Calculated properties

rev-vdW-DF2 predicts that atomic F adsorbed on Mo(110) precovered with 11.6 C per nm² (1.12 nm² cell) (remark: the surface itself rearranges; the layer rearranges into a lower form than its reference; the search may have missed a lower arrangement of the layer; may include a further rebuilding of the surface) has a shortest bond from adsorbate F to surface Mo of 1.88 Å.